DFT results

## amorphous multicomponent oxide with In, Ga and Zn cations in a mole ratio of 1:3:6, O atom (bonded to 2 Ga and 2 Zn; 3.23 Å from the defect) at interstitial H (charge +1; as a hydroxyl; nearest metals Zn at 2.4 Å, Zn at 2.5 Å, Zn at 2.7 Å, Ga at 2.9 Å and In at 2.9 Å)
r2SCAN results
remark: not checked against measurements; a learned potential made the glass; without the cell's charged background, about 0.2 eV higher per unit of positive charge; with the core hole its sign may differ
O 1s binding energy shift in the initial-state approximation, relative to the O mean in the pristine film: 0.58 eV
initial-state O 1s core-level shift (CLS) from the same atom's binding energy in the pristine structure: 0.01 eV

## low-density amorphous InGaZnO$_{4}$ (5.24 g/cm³), O atom (bonded to 2 In, 1 Ga and 1 Zn; 3.86 Å from the defect) at interstitial H (charge -1; as a hydroxyl; nearest metals Zn at 2.5 Å, Ga at 2.7 Å, In at 2.9 Å, Ga at 3.3 Å and Ga at 3.6 Å)
HSE06 on r2SCAN geometries results
remark: such values missed their lab check; a learned potential made the glass; metals trap two of the electrons, and in HSE06 such forms are almost never as stable as charge +1; includes a lasting rearrangement of the glass
¹⁷O quadrupolar coupling constant C_Q: -3.31 MHz

## 4H-SiC, substitutional aluminum impurity at the carbon site, 4H, hexagonal carbon site, -1 charge state, defect density 1e20 cm⁻³, electron-phonon scattering neglected, isotropic average
PBEsol (partly with r2SCAN force constants) + T-matrix and Boltzmann transport results
remark: the same calculation in r2SCAN missed its lab check on dopants that give free carriers; the defect's scattering is probably a little low; from a small supercell, whose images affect the defect strongly
LTC at 300 K with a 20 nm boundary MFP: 22.5 W/m·K
LTC at 300 K with a 100 nm boundary MFP: 45.5 W/m·K
LTC at 300 K with a 1000 nm boundary MFP: 84.8 W/m·K

## amorphous Al2O3, reaction Al-O + H2 → Al-H + H-O of one molecule with one Al-O bond, at one 1.78 Å bond picked as typical, with the attacked Al bonded to 5 O, and the leaving O to 3 Al at angles of 129° and 136° to the bond
r2SCAN+rVV10 results
remark: a learned potential made the glass; the attacked bond doesn't fully break
calculated E$_{g}$(Γ) of the product cell: 4.45 eV